First-principles data

1.5 µm, 2×10¹⁵ cm⁻³ doped Al3InP4 layer by VASP (mBJ) (remark: an upper limit) → log10 of the tunnelling current at breakdown -20 A/cm²